compound	space group	system	functional	remark	result
LaNbMnGe₂(100) surface	#119	film thickness 8.1 Å	PET-OMat-S (machine-learned potential)	-	surface formation energy 1.47 J/m^2
Zr₆C₃O₂	#12	-	HSE12s	-	V/N 13.5 Å^3/atom
WPd₄(001) surface	#87	film thickness 7.6 Å	PET-OMat-S (machine-learned potential)	-	surface formation energy 2.04 J/m^2
TiVC	R3m	(11-20) surface, 7.5 Å film	rVV10	-	E_vac − E_F 3.53 eV
NbAu₂Zn₃	#123	neutral vacancy on the Zn sublattice (next to 8 Au and 4 Zn), vs. pure elements, 24 atoms/cell	HSE06	doubtful: it includes the strain energy of another functional's geometry	formation energy E_f 0.77 eV
Ti3B4	C2/m	Al substituting for B (3-fold site), 1 in 20	r2SCAN	-	lattice parameter a 4.498 angstrom; cell parameter along the b axis 13.88 angstrom; length of lattice vector c 3.069 angstrom; mean distance between the dopant and its 3 nearest neighbours 2.000 angstrom; lattice volume change on a per-atom basis 3.442 %
AgAl	#166	-	LDA	-	DOS within ~0.4 eV of E_F 0.278 states/eV per atom
A15 Nb₃Si	-	Ta dopant on a Nb site, 1 out of 24	r2SCAN	-	ΔE_sub 0.15 eV
AgAl₃(100) surface	#129	film thickness 7.2 Å	TM	doubtful: it includes the strain energy of another functional's geometry	surface formation energy 1.31 J/m^2
Hf₃VC₄	#221	Ta dopant on a Hf site, 1 out of 12	HSE03	-	DOS within ~0.4 eV of E_F 0.242 states/eV per atom
Sr₂GeAsSb(010) surface	#2	film thickness 14.0 Å	rVV10	doubtful: it includes the strain energy of another functional's geometry	surface formation energy 0.38 J/m^2
SrZn	Pnma	(001) surface, 12.4 Å film	optB88-vdW	-	theoretical band-gap energy 0.00 eV
Ca₂Au₂Al	-	(100)-oriented film, film thickness ~15 Å, plane indexed on the ordered lattice, Cu replacing the outermost Au atoms	PBEsol	-	E_vac − E_F 2.73 eV
NbNi3	-	(001) film, about 14 Å thick, with Sb for the outermost Nb	r2SCAN	-	E_vac − E_F 4.51 eV
ZrTiGe	#139	-	PBEsol	-	V/N 17.6 Å^3/atom
Sn2Ge9Si	P3m1	Al substituting for Sn (site 1 of 2), 1 in 8	PBEsol	doubtful	ΔE_sub -0.11 eV